With HSE12s, we obtain for a neutral silver-on-germanium antisite defect in SnAg2GeTe4 (space group Fmm2, #42) (32 atoms/cell) a density of states within about 0.4 eV of the Fermi level of 0.217 states/eV per atom.